Computed values

formula; symmetry; system; theory; remark; result
LuAuF₆; R3̄, #148; -; r2SCAN; doubtful: it relaxed to a cell whose proportions differ from the given one's by over 8%; density of states within about 0.2 eV of the Fermi level 1.050 states/eV per atom
LiSrP; P4/nmm, #129; -; r2SCAN; without LO-TO splitting; top optical phonon 412 cm-1
NaRb4NBr2; R-3m; -; MACE-MPA-0 (machine-learned potential); doubtful: it relaxed to a cell whose proportions differ from the given one's by over 8%; "elastic constant C11 11.94 GPa; elastic constant C12 9.19 GPa; elastic constant C13 8.25 GPa; elastic constant C33 10.08 GPa; elastic constant C44 7.69 GPa"
TiFeCuIn; F-43m; -; OFR2; not the ground state; energy of formation -0.10 eV/atom
MgY3N; Pm-3m; -; WC; doubtful: it includes the strain energy of another functional's geometry; energy of formation -0.89 eV/atom
CaAlF6; Fm-3m; -0.75% uniaxial strain along [111]; PBEsol; -; lowest optical phonon at the zone centre (negative if imaginary) 45.22 cm⁻¹
CsNaOsO4; I-4; -1.5% biaxial strain in the (100) plane; PET-OMat-S (machine-learned potential); -; volume 24.1 Å³/atom
Mg₂Zn₄SeTe₅; P3m1, #156; -; PET-OMAD-S (machine-learned potential); -; "shear modulus (Hill average) 17.93 GPa; Young's modulus (Hill average) 47.40 GPa; elastic constant C11 72.04 GPa; elastic constant C12 30.50 GPa; elastic constant C13 27.97 GPa; elastic constant C33 83.47 GPa"
RbBiSTe; R3m, #160; -; PBEsol; without LO-TO splitting; top optical phonon 205 cm-1
Cu2Ti4SbP5; Fmm2; -; r2SCAN+SOC; -; energy of formation -0.59 eV/atom
Ag5Al; P4/mmm; +1.5% uniaxial strain along [100]; v2-sregTM; -; density of states within about 0.2 eV of the Fermi level 0.287 states/eV per atom
CdY₂ScN; P4/mmm, #123; -; PET-OMAD-S (machine-learned potential); -; energy of formation -1.01 eV/atom
CoPtAl2; P21; -; PET-OMat-S (machine-learned potential); -; volume 13.6 Å³/atom
Mn₂CoIn; P4mm, #99; -; PBEsol; doubtful; lowest optical phonon at the zone centre (negative if imaginary) 141.8 cm⁻¹
La₃YSe₄; Pm3̄m, #221; -; PET-OMAD-S (machine-learned potential); -; volume 26.3 Å³/atom
H₂Ba₂SOI₂; Cm, #8; -; rVV10; without LO-TO splitting; top optical phonon 3360 cm-1